First-principles data

compound  functional  remark  ΔEm ([1-10]) [eV]  ΔEm ([11-1]) [eV]  minimum migration barrier over directions, relative to the bulk value [eV]  migration barrier in the easiest direction minus the bulk's, plus the segregation energy [eV]
diffusion of the pair of substitutional S and a vacancy on Al sites along the Σ3 (112)[1-10] symmetric tilt grain boundary in CsCl-type RhAl  RPBE  not checked against measurements  2.39  2.82  0.51  -0.46